Computed values

## P-AuBr, biaxial ε∥ = +2.4%, (001) plane
r²SCAN+D3(BJ) results
CBM effective mass: 0.89 m0

## BaSnO2 (Pma2)
r2SCAN results
CBM effective mass: 0.44 m0

## monoclinic TaVO₅ (P2/m), biaxial ε∥ = +2%, (001) plane
PBEsol results
remark: doubtful
CBM effective mass: 1.38 m0

## monoclinic Mg₂Cd₃SeTe₄ (Cm), uniaxial [010] strain of +1.5%
PBE results
CBM effective mass: 0.11 m0

## monoclinic HfSi₃O₈ (C2/m), in the unit cell of GeSi₃O₈
PBEsol results
CBM effective mass: 0.85 m0

## trigonal InAl₅Sb₆ (P31m), biaxial ε∥ = -1.2%, (101̄0) plane
GLLB-SC results
CBM effective mass: 0.16 m0

## trigonal ZnTe (P3m1)
PBE results
CBM effective mass: 0.08 m0
experiment: ZnTe (cubic, F-43m): electron mass = 0.122 m_e

## ordered SnSe₀.₅Te₀.₅, isolated sheet
r2SCAN results
remark: doubtful: the k-points may have missed a band edge, or a crossing of bands
CBM effective mass: 0.11 m0

## trigonal ordered Sc₀.₅In₀.₅N (P3m1)
PBE results
CBM effective mass: 0.20 m0

## ordered W₀.₅Mo₀.₅Se₂, isolated sheet
PBEsol results
remark: doubtful
CBM effective mass: 0.50 m0

## orthorhombic TlCu₂Br₃ (Cmcm)
AM05 results
remark: doubtful
CBM effective mass: 0.31 m0

## Sr2SnS4 (Ama2)
PBEsol results
CBM effective mass: 0.41 m0

## theta-Al₂O₃, biaxial ε∥ = -3%, (001) plane
PBEsol results
CBM effective mass: 0.40 m0

## trigonal Ca₃SnI₈ (P3m1), biaxial ε∥ = -1%, (0001) plane
LDA results
CBM effective mass: 0.36 m0

## AlN, biaxial ε∥ = -1.6%, (101̄0) plane
r²SCAN+D3(BJ) results
CBM effective mass: 0.32 m0

## orthorhombic ordered W₀.₇₅Mo₀.₂₅S₂ (Imm2), uniaxial [100] strain of -1%
GFN1-xTB (tight binding) results
remark: doubtful
CBM effective mass: 1.34 m0

## tetragonal MgPb₃O₄ (I4mm)
GLLB-SC results
CBM effective mass: 0.51 m0

## calcite-type ScBO₃, +1.2% [0001]/[11̄00] shear strain
SCAN results
remark: doubtful
CBM effective mass: 1.43 m0

## InGa2N3 (Cm), +1.5% biaxial strain in the (001) plane
PBEsol results
CBM effective mass: 0.09 m0

## trigonal Sr₃PbTi₂O₉ (P3̄m1)
PBE results
remark: doubtful
CBM effective mass: 0.53 m0

## rhombohedral ordered Bi₂S₁.₅Te₁.₅ (R3m), uniaxial [11̄00] strain of +1%
PBE+D3(BJ) results
remark: doubtful: the gap is so narrow that the bands may be inverted
CBM effective mass: 0.25 m0

## trigonal Ti₂Si₃C₅ (P3m1), uniaxial [0001] strain of +1%
PBEsol results
remark: doubtful
CBM effective mass: 0.94 m0

## tetragonal ordered Ge₂.₅Si₀.₅N₄ (I4̄)
LAK results
CBM effective mass: 0.26 m0

## YInAlN3 (P21)
PBE results
CBM effective mass: 0.37 m0